compound & space group & system & functional & remark & result \\
\hline
rock-salt PbTe & Fm-3m & (110) surface, 7.0 Å film & GGA-PBE & - & average distance from each atom to its closest neighbor 3.201 Å; extent of the slab's atomic coordinates along the surface normal 4.546 Å; shortest interatomic distance d_min 3.151 Å \\
orthorhombic CaSb2(100) surface & Cmcm, #63 & 11.4 Å film & r2SCAN meta-GGA & doubtful: it includes the strain energy of another functional's geometry & surface energy 0.74 J/m² \\
monoclinic LiAsSe2(110) surface & C2/m, #12 & 5.4 Å film & PBE+D3 & doubtful: it includes the strain energy of another functional's geometry & surface energy 0.26 J/m² \\
W3MoSi8 & P2/m & neutral W vacancy (site 1 of 2), 24-atom cell & GGA-PBE & - & mean density of states in a window of roughly ±0.4 eV centred on EF 0.115 states/eV per atom \\
trigonal Sc3In4GaBAl3N12 & P3, #143 & - & r2SCAN meta-GGA & - & hole effective mass mh* harmonically averaged over directions 0.756 m₀; E_mix (ref. Sc3Ga5BAl3N12 and Sc3In5BAl3N12, both P31m) -6.003 meV per atom \\
ZrN & P-3m1 & C substituting for N, 1 in 18 & GGA-PBEsol & - & lattice parameter a 3.179 Å; c lattice constant 5.633 Å; mean distance between the dopant and its 6 nearest neighbours 2.308 Å; relative change in mean atomic volume 0.540 % \\
TaSe2 & - & V substituting for Ta in a sheet, 1 in 12 & GGA-PBEsol & - & mean density of states in a window of roughly ±0.4 eV centred on EF 0.489 states/eV per atom; spin polarization near the Fermi level 0.37 %; M_tot per cell 1.49 μB; largest atomic spin magnetic moment 1.126 μB \\
hexagonal ordered Ge0.25Si0.75 & P-6m2, #187 & indium incorporated on the silicon sublattice (In_Si) (next to 1 Ge and 3 Si), 1 in 24 & GGA-PBEsol & - & lattice parameter a 3.888 Å; c lattice constant 12.89 Å; mean distance between the dopant and its 4 nearest neighbours 2.530 Å; relative change in mean atomic volume 1.609 % \\
GeSi2N4 & P21/m & C substituting for N (site 4 of 4), 1 in 16 & DFT-LDA & - & M_tot per cell 1 μB; largest atomic spin magnetic moment 0.327 μB \\
monoclinic Si4CGe3 & Pm, #6 & neutral vacancy on the carbon sublattice (V_C) (site 1 of 2), 32-atom cell, from the pure elements & AM05 & doubtful: it includes the strain energy of another functional's geometry & formation energy -0.20 eV \\
SnSi2CGe2 & Imm2 & (010) surface, 7.7 Å film & PET-OMAD-S (machine-learned potential) & - & surface energy 1.05 J/m² \\
orthorhombic HfIr3Rh3As4 & Amm2, #38 & - & WC & doubtful: it includes the strain energy of another functional's geometry & E_form -0.36 eV per atom \\